Simulation summary

| Crystal | Symmetry | System | Functional | Result |
|---|---|---|---|---|
| ordered W0.5Mo0.5S0.5Te1.5 | Pm | - | optB86b-vdW | average DOS within approximately ±0.4 eV of the Fermi level 0.333 states/eV per atom |
| Y2AgGa9 | P4/mmm | neutral Ga vacancy (VGa) (site 2 of 4), 24-site supercell | LDA | average DOS within approximately ±0.4 eV of the Fermi level 0.379 states/eV per atom |
| V6CuAg3 | Amm2 | - | r²SCAN | computed energy gap 0.0 eV |
| RuSn2 | I4/mcm | Be substituting for Sn (BeSn), 1 out of 16 | PET-OMat-S (machine-learned potential) | substitution energy E_sub 1.2 eV |
| VB3 | C2/m | - | r²SCAN | unit-cell parameter a 7.587 Å; b-axis lattice constant 2.941 Å; cell parameter along the c axis 5.890 Å; volumetric mass density 4.492 g/cm3; average nearest-neighbor distance 1.843 Å; ∠(a, c) of the conventional cell 110.3 ° |
| Ca3Au4Ge2 | C2/m | - | r²SCAN | unit-cell parameter a 10.68 Å; b-axis lattice constant 4.551 Å; cell parameter along the c axis 8.756 Å |
| Y3Ir2AgIn3 | P-62m | (10-10) surface, 13.1 Å film | PET-OMat-S (machine-learned potential) | surface energy γ 1.1 J/m2 |
| MgPdF6 | R-3 | - | PBEsol | enthalpy of formation -2.1 eV atom⁻¹ |
| Cd4Hg2Se3Te3 | P3m1 | neutral Cd vacancy (VCd) (site 3 of 4), 36-atom supercell, referenced to the pure elements | PET-OMat-S (machine-learned potential) | E_form 3.0 eV |
| Mn2Ga5(100) surface | P4/mbm | 8.7 Å slab | BEEF-vdW | work function Φ 4.3 eV |
| Ga4GeSb2Se | I-42m | S substituting for Sb, 1 in 10 | PBEsol | computed gap between the highest occupied and lowest unoccupied levels 0.000 eV |
| Sc2Sb | - | slab cut parallel to the (101) plane, thickness ≈ 7 Å, Lu substituted for the outermost Sc | r²SCAN | average DOS within approximately ±0.2 eV of the Fermi level 1.355 states/eV per atom |
| Ti3W3Al2(10-10) surface | R32 | 8.2 Å slab | EAM (force field) | surface energy γ 1.5 J/m2 |
| BaCa2P2 | P-3m1 | neutral Ba vacancy (VBa), 45-site supercell | LDA | net magnetic moment of the simulation cell (spin only) 1.998 Bohr magnetons; maximum site-projected spin moment 0.083 Bohr magnetons |
| ordered In0.8Al0.2As0.2Sb0.8 | P1 | Pb substituting for In (PbIn) (site 4 of 4), 1 out of 12 | r²SCAN | unit-cell parameter a 4.520 Å; b-axis lattice constant 6.396 Å; cell parameter along the c axis 12.05 Å; avg. dopant–NN distance (4 neighbors) 2.954 Å; relative change in volume per atom 1.565 % |
| CdSiSb2 | I-42d | - | HSE12 | hole eff. mass (directional harmonic avg.) 0.134 m_0 |